- monoclinic hafnia (P2₁/c, monoclinic), Li at an interstitial site complexed with an In atom occupying a Hf lattice site, charge +1, spin 1/2, about C1 symmetry, nucleus: Hf with 7 O at 2.05 to 2.24 Å, 3.56 Å from the atom with the most spin: r2SCAN on HSE06 geometries spin density integrated over the atom's Voronoi cell -0.006 electrons
- 3C-SiC (F-43m), Cr on Si's site, 3C polytype, charge +1, spin 1/2, about D2d symmetry, nucleus: Si with 4 C at 1.88 to 1.89 Å, 4.36 Å from the atom with the most spin, mean of 4 alike: DD-PBE0 on HSE06 geometries spin density integrated over the atom's Voronoi cell 0.000 electrons